DFT results

We ran WC on trigonal YScV2O6 (space group P-3m1, #164) (ISPIN = 1) and found that its calculated bandgap energy is 0.00 eV.
When monoclinic W2MoSi6 (space group C2/m, #12) (biaxial ε∥ = -1%, (010) plane) is calculated with r2SCAN, the calculated bandgap energy is 0.00 eV.
We ran HSE06@PBE on orthorhombic Al3AsSb2 (space group Imm2, #44) (biaxial ε∥ = +1.6%, (001) plane) and found that its calculated bandgap energy is 1.55 eV.
We ran PBE on wurtzite ZnSe and found that its calculated bandgap energy is 1.18 eV. When it is measured, the band gap is 2.8 eV (wurtzite).
When monoclinic TiW3 (space group P2/m, #10) (uniaxial strain ε = +1.5% along [001]) is calculated with PBEsol, the calculated bandgap energy is 0.00 eV.
We ran HSE06 on trigonal InGa2As2Sb (space group P3m1, #156) and found that its calculated bandgap energy is 0.00 eV.
When quartz (SiO2) (space group P3121, #152) is calculated with HSE06@PBE, the calculated bandgap energy is 7.67 eV. Measurements on it find a band gap of 9.0 eV (quartz, approximate).
When trigonal Cd6S2Se3Te (space group P3m1, #156) is calculated with PBEsol, the calculated bandgap energy is 0.00 eV.